Calculated properties

With r²SCAN + SOC, we obtain for MnPd8Al2 (#71) a magnetic anisotropy constant of 0.14 MJ/m³, a magnetic anisotropy energy of 0.15 meV per magnetic atom, a magnetic anisotropy field of 1.1 T, a magnetic hardness parameter of 1.29 and a bound on the energy product of 22 kJ/m³.

With r²SCAN + SOC, we obtain for CrTiSe4 (#10) a magnetic anisotropy constant of 0.039 MJ/m³ and a magnetic anisotropy energy of 0.032 meV per magnetic atom.

Calculations on Co6Ge2P (#189) with r²SCAN + SOC yield a magnetic anisotropy constant of 0.11 MJ/m³, a magnetic anisotropy energy of 0.012 meV per magnetic atom, a magnetic anisotropy field of 0.44 T, a magnetic hardness parameter of 0.60 and a bound on the energy product of 78 kJ/m³.

With r²SCAN + SOC, we obtain for Fe2NiRh9 (#123) a magnetic anisotropy constant of -0.94 MJ/m³ and a magnetic anisotropy energy of -0.31 meV per magnetic atom.